Computed values

Calculations on SnPbGe2 (Pmm2) (-2.4% equibiaxial strain in (100), other strain components zero) with PET-OMAD-S (machine-learned potential) (remark: without LO-TO splitting) yield an ω_max(Γ) of 240 cm-1. Calculations on TaVC2 (P4/mmm) with PET-OMat-S (machine-learned potential) (remark: without LO-TO splitting) yield an ω_max(Γ) of 674 cm-1.